r²SCAN+rVV10 run on Sr₂Pt₄Bi₃Sb (P4̄m2, no. 115) finished: interband ε2 (3 eV) = 9.5, interband ε2 (5 eV) = 8.0
r2SCAN meta-GGA run on ErYO₂Se (P3m1, no. 156) finished: nearest neighbours (Er–O) = 2.24 Å, nearest neighbours (Y–O) = 2.27 Å, nearest neighbours (Er–Se) = 2.95 Å